First-principles data

According to GGA-PBEsol, the neutral Ga vacancy (site 2 of 3) in Ga2AlN3 in P-4m2, No. 115 (supercell of 48 atoms) has a total spin magnetic moment of the cell of 1 μB and a highest spin magnetic moment among all atomic sites of 0.195 μB.

According to r²SCAN, a neutral N vacancy in SrCaNI in P-6m2 (32-atom cell) has a total spin magnetic moment of the cell of 1 μB and a highest spin magnetic moment among all atomic sites of 0.069 μB.